Calculated properties

ordered KTa0.5Nb0.5O3 in P4/mmm by GGA-PBE => volume 13.1 Å³ per atom
CuLaOSe in P4/nmm, (1 0 0) facet, 4.0 Å film by r²SCAN => surface energy 0.73 J/m²
ordered Hf0.5Zr0.25Ti0.25O2 in P-42m by GGA-PBE => mean electronic relative permittivity 5.577
ZrTiSi2 in Pmn21, neutral Ti-on-Zr antisite, 32-atom cell, from the pure elements by PET-OMAD-S (machine-learned potential) => formation energy 0.49 eV
NaNO2 in Imm2, S substituting for N, 1 in 8 by GGA-PBEsol => substitution energy -1.50 eV
CdZn2O3 in Cmc21 by r²SCAN (remark: doubtful: it includes the strain energy of another functional's geometry) => formation energy -1.48 eV per atom
Cd2ZnSe2Te in P3m1 by r²SCAN => lattice constant a 4.334 Å, lattice constant c 10.61 Å
ordered Ge1.5Si1.5N4 in Cc, point defect Si_Ge^0 (site 2 of 3), 28-atom cell, from the pure elements by PBE+D3(BJ) (remark: doubtful: it includes the strain energy of another functional's geometry) => formation energy -2.29 eV